Simulation summary

1. gaseous MoO2, name: molybdenum dioxide: r²SCAN-D4//ωB97X-D3(BJ) EA_adiab 1.97 eV
2. H_i defect in amorphous In-Ga-Zn oxide, cation ratio In:Ga:Zn = 1:4:1, site mean: HSE06 (relaxed in HSE06) + transition-state theory with r²SCAN prefactors (remark: a learned potential made the glass; not checked against measurements; in r2SCAN it would probably ionise first at some sites) log₁₀ Γ (Γ in s⁻¹), minimum-barrier H hop between metal sites, charge -1, T = 100 °C 0.9
3. the reaction SiH(CH3)3* → Si(CH3)3* + H* on Mo(110) precovered with 8.0 Cl per nm², 1.12 nm² cell: harmonic transition-state theory on optB88-vdW//rev-vdW-DF2 (remark: the same calculation in rev-vdW-DF2 missed its lab check on clean surfaces' barriers; the layer rearranges into a higher form than its reference, and a lower one may exist; may be too fast, as any rise to the separated fragments isn't counted) log₁₀ of the forward rate constant kf (s⁻¹) at 200 °C 3.5, log₁₀ of the forward rate constant kf (s⁻¹) at 300 °C 4.9, log₁₀ of the forward rate constant kf (s⁻¹) at 400 °C 5.9, log10(sr) at 300 °C, with sr the reactive sticking coefficient without blocking by the layer -6.9
4. argutite (GeO2), (As_Ge + Sb_Ge) complex, in the q = 0 charge state: r2SCAN meta-GGA Bader charge of one Ge atom 4.4 Å from the defect center 2.59 e
5. polar orthorhombic (Pca21) Hf0.5Zr0.5O2 with Sr on 3.12% of the cation sites and compensating vacancies on 1.56% of the O sites, clamped to the polar phase's (111) plane at -1% biaxial strain, in its own lowest orientation, one quasi-random Zr16Hf15SrO63 cell: DFT (PBEsol) (remark: not checked against measurements) ΔE relative to the polar Pca2_1 film 0.0 meV per formula unit
6. amorphous Ga-Zn oxide (Ga:Zn = 2:1), O atom (bonded to 3 Ga; 3.85 Å from the defect) at interstitial H (charge +1; as a hydroxyl; nearest metals Ga at 2.3 Å, Ga at 2.5 Å, Ga at 2.5 Å, Ga at 2.7 Å and Zn at 2.8 Å): HSE06 on r²SCAN geometries (remark: such values missed their lab check; a learned potential made the glass; includes a lasting rearrangement of the glass) ¹⁷O quadrupolar coupling constant C_Q 5.97 MHz
7. clean tetragonal W2N(001) with the β-Mo2N structure, ordered monolayer of the amine C12H27N (R-NH2 → RNH2*, R = dodecyl), 5.46 molecules per square nanometre, with 1 in the computational cell: BEEF-vdW on rev-vdW-DF2 geometries (remark: this kind of calculation missed its lab check; such changes were mostly too negative; its size may be too small, as electrons can leak through the layer) overlayer-induced change in work function ΔW -2.30 eV
8. hydroxylated monoclinic HfO2(001), with 7.6 bridging OH per nm², surface O atom (bonded to 2 Hf, and to Hf of the adsorbate; 0.2 Å below the adsorbate-free surface's top heavy atom) beside the adsorbed product of the step O-H* + O-Hf(C5H5)(NMe2)2* → (O)2Hf(C5H5)(NMe2)* + HNMe2 (earlier: HfCp(NMe2)3 binds at O-H and loses NMe2 as HNMe2), coverage 0.95 per nm²: r²SCAN ΔSCF on r²SCAN+rVV10 geometries (remark: its lab check passed, but had no case like this; the product may have lower forms) binding energy Eb of the oxygen 1s level with respect to the vacuum level of the surface without adsorbates (calibrated to one measured line) 535.79 eV, EB(O 1s) − EB(substrate O 1s) 0.49 eV, O 1s XPS shift due to initial-state effects, measured from the substrate's own peak 0.41 eV, O 1s final-state shift vs. the substrate line 0.08 eV
9. surface-hydroxylated m-ZrO2(-111) (4.5 OH_br/nm²), N atom (in C6H18N3Ti; bonded to 2 C and Ti) of the adsorbed product of the step O-H* + Ti(NMe2)4 → O-Ti(NMe2)3* + HNMe2, at a coverage of 0.75/nm²: PBEsol ΔSCF on r²SCAN+rVV10 geometries (remark: not checked against measurements; the product may have lower forms) N 1s binding energy shift relative to N bonded to 2 C and Ti in gas-phase TDMAT -0.55 eV
10. cubic IrAl (Pm-3m), V_Ir–I complex, I neighboring 8 Al and 6 Ir, vacancy creation included, reference states: I2(g) for added I, elemental iridium for removed Ir: r2SCAN meta-GGA (remark: not checked against measurements; the real crystal is probably full of vacancies, unlike this ideal one) E_sol (no ZPE) 8.70 eV, E_sol (with ZPE) 8.72 eV
11. A-type La2O3, point defect Sb_La, total magnetic moment 1 μB for q = -1 and 0 μB for q = -2, metastable configuration at q = -2: DD-r²SCAN (remark: one charge is never the lowest (negative U)) (-/2-) defect level above the top of the valence band 4.27 eV, (-/2-) defect level below the bottom of the conduction band 1.77 eV
12. SiC (P63mc), Mo on Si's site at the Si core of the basal 90° Shockley partial, 4H polytype, Burgers vector 1/3⟨1-100⟩, line along ⟨11-20⟩, glide plane (0001), core structure: glide set, with the single-period reconstruction, one defect per 12.3 Å of line: r2SCAN meta-GGA (remark: this method missed its lab check in Si) dislocation binding energy for a Fermi level 0.51 eV above the valence band maximum, positive if attractive 1.29 eV, dislocation binding energy for a Fermi level 2.07 eV above the valence band maximum, positive if attractive 1.34 eV
13. a single Mg adatom on bare TiN(100), unreacted with the surface: DFT (PBEsol) (remark: the same calculation in r2SCAN+rVV10 missed its lab check) binding energy relative to the free atom (positive = bound) 0.72 eV
14. O-adsorbed Au(111) (θ = 20.6 O/nm², initially adsorbate-free surface), removal of one surface atom as AuO(g), surface area of 0.87 nm² per cell: RPBE//r²SCAN+rVV10 (remark: not checked against measurements; a rebuilt layer, which a real surface needn't reach; an upper bound) lowest removal energy found among the sites, with any ligands supplied by the surface 3.56 eV
15. AlN(0001), with three F for every four top Al atoms, C atom (bonded to 3 H and C; C-C 1.47 Å) of intact adsorbed acetylacetone (enol), coverage 1.00 per nm²: HSE06 ΔSCF on r²SCAN+rVV10 geometries (remark: its lab check passed, but had no case like this; the slab has an unscreened polarization field; the slab's own field lowers the top's lines by roughly 0.55 eV against the substrate's; a bond of the surface opens) binding energy Eb of the carbon 1s level with respect to the vacuum level of the surface without adsorbates (calibrated to one measured line) 290.66 eV
16. a regular O atom near the interface of HfO2 on Si(001), 1.2 Å into the amorphous HfO2 from interface 2, the lower (001) face of Si against HfO2, total charge +1, reaction: H in a bond of the channel → H on the interface's O: r²SCAN + transition-state theory with a kT/h prefactor (remark: one path at one site in one model; not checked against measurements) log10(k_reverse [s⁻¹]) at 125 °C, incl. ZPE -7.0, log10(k_reverse [s⁻¹]) at 400 °C, incl. ZPE 1.4
17. a-In–Ga–Zn–O with cation ratio In:Ga:Zn = 3:1:1, O atom (bonded to 1 In and 2 Ga; 3.55 Å from the defect) at an O vacancy (charge +2; the missing O was bonded to 1 In and 2 Ga; nearest metals Ga at 2.1 Å, Ga at 2.2 Å, In at 2.8 Å, In at 3.4 Å and In at 3.5 Å): r2SCAN meta-GGA (remark: not checked against measurements; a learned potential made the glass; without the cell's charged background, about 0.2 eV higher per unit of positive charge; with the core hole its sign may differ) initial-state O 1s core-level shift (CLS) from the mean O binding energy in the defect-free film 0.38 eV, initial-state O 1s core-level binding energy shift relative to the same atom in the defect-free structure 0.12 eV
18. amorphous Ga-Zn mixed oxide with a molar Ga-to-Zn ratio of 1:2, Zn atom (bonded to 4 O; 3.85 Å from the defect) at an O vacancy (charge +2; the missing O was bonded to 2 Ga and 2 Zn; nearest metals Zn at 2.1 Å, Ga at 2.2 Å, Ga at 2.5 Å, Zn at 2.6 Å and Zn at 3.1 Å): LAK on r²SCAN geometries (remark: such values missed their lab check; a learned potential made the glass; includes a lasting rearrangement of the glass) C_Q(⁶⁷Zn) 23.6 MHz
19. sphalerite (ZnS), point defect Ti_Zn, charge +2, atom: S with 1 Ti at 2.29 Å and 3 Zn at 2.46 Å, 2.3 Å from the defect: PBEsol ΔSCF on r²SCAN geometries (remark: such values missed their lab check, which had only other elements) S 2p BE shift vs. pristine crystal 0.99 eV
20. Mn_5 on bare wz-ZnO(10-10), lowest-lying isomer found, unreacted with the support: rev-vdW-DF2 (remark: the same calculation in r2SCAN+rVV10 missed its lab check; the intact adatom is only metastable; the flat form isn't level) energy gain per atom on clustering of isolated adatoms (positive if clustering is favorable) 0.13 eV
21. monoclinic P21/c HfO2 co-doped with Al (3.12%) and P (3.12%) on the cation sublattice, 0 GPa, Hf30AlPO64 quasirandom supercell, single configuration: DFT (PBEsol) (remark: not checked against measurements) short lattice constant of the pseudocubic cell 5.106 Å, intermediate pseudocubic lattice constant 5.116 Å, long-axis lattice parameter of the pseudocubic cell 5.304 Å
22. tetragonal Ru2Al3 (I4/mmm), Re impurity, chemical potentials bounded by the elemental phases or spontaneous vacancy formation, competing compounds not considered: PBEsol on r²SCAN geometries (remark: the same calculation in r2SCAN missed its lab check) equilibrium Ea for Ru-vacancy-assisted diffusion from the ground-state site, Ru-rich 6.36 eV, Q (V_Al mechanism, equilibrium, Ru-rich, from the most stable site) 2.81 eV, Q (V_Ru mechanism, equilibrium, Al-rich, from the most stable site) 3.50 eV, equilibrium Ea for Al-vacancy-assisted diffusion from the ground-state site, Al-rich 5.54 eV
23. V_Ga near the SiO2/(1-100)-oriented GaN interface, depth 3.4 Å in GaN from interface 2, 4 N nearest neighbours: TASK (remark: one site in one model; the same calculation in HSE06 missed its lab check) effective Hubbard correlation energy U of the defect at charge -1 0.42 eV, effective Hubbard correlation energy U of the defect at charge -2 0.61 eV
24. zinc blende GaAs (F-43m), point defect Ta_i, charge +1, spin 1, about C3v symmetry, nucleus: Ga with 4 As at 2.38 to 2.55 Å and 1 Ta at 2.69 Å, 2.69 Å from the atom with the most spin, mean of 3 alike: PBEsol on HSE06 geometries net spin within the atom's Voronoi cell 0.052 electrons